Computed values

DFT (r2SCAN) predicts that the (101) facet of Sr4Cu2Fe3O8Se2 (space group I4/mmm) (terminated by 2 Cu, with 2 Se beneath and, on the other side, terminated by 2 Sr, with 2 O beneath) has a mean surface energy of 0.94 J/m² and a mean tensile surface stress averaged over directions of 1.2 N/m.

hybrid DFT (HSE06) gives a substitutional N impurity at the O site in NdGa3(BO3)4 (space group R32) (crystallographic site 9e, x/a = 0.59, y/b = 0, z/c = 0.5) (remark: further charges may be stable; 4f levels left out) a transition level above valence band (0/-1) of 2.26 eV and a transition level below conduction band (0/-1) of 4.38 eV.

DFT (r2SCAN) gives a neutral missing Sr atom in SrGeTeO6 (space group P312) (Sr-rich growth conditions) a unrelaxed formation energy of 13.26 eV and a change of net moment of 2 μB.

DFT (r2SCAN) gives Zn2Ti3O8 (space group C2/m) an energy of formation of -2.77 eV/atom.